Calculated properties

Calculations on Si on Al's site next to interstitial H in α-Al2O3 (R-3c) (in its lowest form at each charge) with DD-r2SCAN (remark: not checked against measurements) yield a V$_{rel}$ (q = -1, E$_F$ = VBM) of 9.9 Å³ and a trace of the relaxation volume tensor for q = -1, E$_F$ at the CBM of 1.9 Å³. With r²SCAN, we obtain for Mg$_{Ta}$ in body-centered cubic Ta (remark: the same calculation in PBEsol missed its lab check) an Ω$_{rel}$ of 1.6 Å³, a biaxial strain coefficient of the formation energy, (110) plane, tensile strain positive of -19 meV/% and a slope of defect formation energy vs. axial tensile strain, uniaxial stress in the [100] direction of -5 meV/%. Calculations on Al$_{Y}$ in hexagonal Al$_3$Y (P6$_3$/mmc, No. 194) with r²SCAN yield a relaxation volume in a 96-site supercell of -10.3 Å³ and a Bader net charge of the aluminum atom in the antisite defect of 0.19 e. Calculations on Re$_{Ni}$ in B2 NiAl (Pm$\bar{3}$m, No. 221) with GGA-PBEsol (remark: not checked against measurements) yield an Ω$_{rel}$ of 6.1 Å³, a biaxial strain coefficient of the formation energy, (001) plane, tensile strain positive of -45 meV/% and a slope of defect formation energy vs. axial tensile strain, uniaxial stress in the [100] direction of -14 meV/%. Calculations on the (F$_{N}$ + O$_{N}$) complex in GaN (ground-state structure at each charge state q) with HSE (remark: the pair may not be bound; not checked against measurements) yield a V$_{rel}$ (q = +3, E$_F$ = VBM) of 9.1 Å³, a trace of the relaxation volume tensor for q = +3, E$_F$ at the CBM of 27.4 Å³, a strain derivative of the defect formation energy, dE_f/dε, for biaxial tension in the (001) plane, q = +3, E$_F$ at the VBM of -255 meV/%, a lowest slope of formation energy vs. tensile strain among defect orientations, uniaxial stress along [100], charge +3, Fermi level at the valence band maximum of -90 meV/% and a max. dE_f/dε over orientations (uniaxial stress ∥ [100], tensile ε > 0, q = +3, E$_F$ = E$_{VBM}$) of -84 meV/%. Calculations on the (H$_{i}$ + N$_{i}$) complex in monoclinic HfO$_2$ (ground-state structure at each charge state q) with DD-r2SCAN (remark: not checked against measurements) yield a V$_{rel}$ (q = +2, E$_F$ = VBM) of 4.1 Å³, a trace of the relaxation volume tensor for q = +2, E$_F$ at the CBM of 6.6 Å³, a strain derivative of the defect formation energy, dE_f/dε, for biaxial tension in the (001) plane, q = +2, E$_F$ at the VBM of -120 meV/% and a formation energy change per unit tensile strain under [100] uniaxial stress, q = +2, E$_F$ at the valence band maximum of 7 meV/%. Calculations on H$_{i}$ in zinc-blende SiC (ground-state structure at each charge state q) with r²SCAN (remark: not checked against measurements) yield a V$_{rel}$ (q = +1, E$_F$ = VBM) of 2.1 Å³, a trace of the relaxation volume tensor for q = +1, E$_F$ at the CBM of 1.6 Å³, a biaxial strain coefficient of the defect formation energy ((001) plane, tensile positive), lowest value over all orientations, charge state +1, Fermi energy at the valence-band edge of -56 meV/%, a maximum dE_f/dε over defect orientations for biaxial tensile strain in the (001) plane, q = +1, E$_F$ at the VBM of -32 meV/%, a lowest slope of formation energy vs. tensile strain among defect orientations, uniaxial stress along [110], charge +1, Fermi level at the valence band maximum of -50 meV/% and a max. dE_f/dε over orientations (uniaxial stress ∥ [110], tensile ε > 0, q = +1, E$_F$ = E$_{VBM}$) of 0 meV/%. Calculations on Nb$_{W}$ in W with r²SCAN (remark: the same calculation in PBEsol missed its lab check) yield an Ω$_{rel}$ of 1.6 Å³, a biaxial strain coefficient of the formation energy, (110) plane, tensile strain positive of -39 meV/% and a slope of defect formation energy vs. axial tensile strain, uniaxial stress in the [100] direction of -15 meV/%.